Calculated properties

At the r2SCAN+rVV10 level, Ni$_{3}$GeS$_{5}$ (P2$_{1}$/m) shows a magnetic moment of 0.00 μ_B/atom.

At the PBEsol+DMFT at 600 K with a fixed double counting, paramagnetic level, NbMn$_{2}$ Laves phase (double counting: fixed, bands: pbesol, kelvin: 600) shows a gap in the paramagnetic DMFT spectral function of 0.0 eV, a DMFT mass enhancement 1/Z of 1.49, a Sommerfeld coefficient γ per formula unit from DMFT of 17.2 mJ/(mol K²), a largest long-time local moment (z component, paramagnetic DMFT) of 0.62 μ_B and a max. local √⟨m_z²⟩ (DMFT) of 2.10 μ_B.

At the r2SCAN+rVV10 level, TlBiSe$_{2}$ (thallium bismuth selenide) (Fd$\bar{3}$m) shows a magnetic moment of 0.00 μ_B/atom.

According to r2SCAN+rVV10, TbInZrS$_{5}$ (terbium indium zirconium sulfide) (P2$_{1}$/c) has a mean atomic volume of 22.0 Å³/atom.

According to r2SCAN+rVV10, Ti$_{2}$SnO$_{5}$ (titanium tin oxide) (P2$_{1}$/c) has a formation energy from the elements of -2.87 eV per atom.

At the r²SCAN level, a (001)-oriented surface of Li$_{5}$BO$_{4}$ (Pbca) shows an ionization energy of 4.70 eV.

According to r2SCAN+rVV10, FePdSnGeS$_{4}$ (P1) has a maximum local magnetic moment of 3.12 μ_B, a saturation magnetisation μ_0M_s of 0.00 T and an energy of the lowest non-ferromagnetic order relative to the ferromagnetic state of -20 meV per magnetic atom.

At the r2SCAN+rVV10 level, K₂PrCl₅ (Pnma) shows a formation energy from the elements of -2.57 eV per atom.

At the r2SCAN+U level, Mn$_{6}$CrO$_{7}$ (manganese chromium oxide) (C2/m) shows a mean atomic volume of 10.9 Å³/atom.

According to r²SCAN, ZrGaSi$_{2}$ (zirconium gallium silicide) (Pmmn) has a crystal density of 5.25 g/cm3, an energy above the lowest-energy combination of other phases of 59 meV per atom, an E$_{coh}$ of 4.91 eV per atom and a N(E$_{F}$) of 0.25 per eV per atom.

According to r2SCAN+rVV10, TaPd2Se4 (Pnma) has a crystal density of 7.87 g/cm3 and a N(E$_{F}$) of 0.04 per eV per atom.

At the HSE level, CaBi$_{2}$SnO$_{8}$ (calcium bismuth tin oxide) (P2) shows a computed direct gap E$_{g}$^dir of 1.60 eV.

At the PBEsol+DMFT at 600 K with a fixed double counting level, La$_{21}$Fe$_{8}$C$_{12}$Sb$_{7}$ (Fm$\bar{3}$m) (double counting: fixed, bands: pbesol, kelvin: 600) shows a magnetic-ion contribution to the states at the poorer edge of the DMFT gap (0 if there is no gap or a wide band sets it) of 0.00 %.

According to r2SCAN+rVV10, YHfSnN$_{3}$ (yttrium hafnium tin nitride) (C2/m) has a formation energy from the elements of -1.28 eV per atom.

At the r2SCAN+U level, BaCuO$_{2}$ (barium copper oxide) (C2) shows a crystal density of 5.31 g/cm3.

At the AFQMC on cohesion (against r2SCAN) level, ordered Na$_{0.5}$Li$_{0.5}$O (Cmme) shows an AFQMC correction to the cohesive energy of 0.02 eV per atom.

At the r2SCAN+U level, SrBiCdFeO6 (R3) shows a rigidity modulus of 62 GPa and an elastic modulus of 162 GPa.

According to r²SCAN, NiTi2V2N3 (P63/mmc) has a crystal density of 6.09 g/cm3, an energy above the lowest-energy combination of other phases of 120 meV per atom, an E$_{coh}$ of 5.99 eV per atom and a N(E$_{F}$) of 0.57 per eV per atom.

At the r²SCAN level, AlGe2N3 (Pca21) shows a formation energy from the elements of -0.54 eV per atom.

According to r2SCAN+rVV10, ZnFeAl2Te6 (P1) has a formation energy from the elements of -0.35 eV per atom.

At the r²SCAN level, Lu$_{2}$ZnO$_{4}$ (lutetium zinc oxide) (Imm2) shows a crystal density of 9.14 g/cm3, an energy above the lowest-energy combination of other phases of 39 meV per atom and an E$_{coh}$ of 6.26 eV per atom.

According to r²SCAN, Ti$_{4}$MoC$_{2}$N$_{3}$ (P6$_{3}$/mmc) has a mean atomic volume of 9.7 Å³/atom.

According to r²SCAN, Co2Ru5 (Cmcm) has a formation energy from the elements of 0.03 eV per atom.

At the r²SCAN level, GaAlO3 (R-3) shows a rigidity modulus of 127 GPa and an elastic modulus of 325 GPa.